{"compound": "RuCoNiSi6", "space_group": "I4mm", "method": "BLYP", "calculated bandgap [eV]": 0.0}